GLLB-SC gives cubic CsPbBr3 in Pm-3m (+1.5% shear strain between [110] and [001]) a calculated band-gap energy of 2.7 eV.